Calculated properties

NaBe4As3 (space group R-3m) / RPA@r²SCAN / formation enthalpy: -0.32 eV atom⁻¹
Sn7Ge7Si2 (space group P3m1) / r2SCAN meta-GGA / volume per atom: 27.6 A^3/atom